Calculated properties

| crystal | symmetry | method | result |
|---|---|---|---|
| C4H6HgN8 | I41/a | HSE06 | calculated minimum direct energy gap 5.49 eV; bandgap calculated with spin–orbit coupling (SOC) 5.37 eV; calculated direct band gap with SOC 5.45 eV |
| YPd4CuAl2 | R-3m | r2SCAN | hyperbolic window width 0.00 eV; average imaginary part of the interband relative permittivity (800–2500 nm) 33 |
| Ba2Pb(OH)6 | R-3 | r2SCAN+rVV10 | energy spacing of the two uppermost valence bands 1.50 eV |
| Cu2TiSe3 | C2/m | r2SCAN | B_0 56 GPa |